Simulation summary

With r²SCAN+U, we obtain for Cu2Co3O5 (No. 7) an energy advantage of parallel spin alignment over the best alternative arrangement of -120 meV per magnetic atom.